At the r²SCAN+rVV10 level, Sr2Te3 (P-1) shows a volume of 37.2 Å³/atom.

According to diffusion Monte Carlo on cohesion (with LDA's fixed nodes), Ca3N2 (C2/m) has a cohesive energy by diffusion Monte Carlo of 3.86 eV per atom.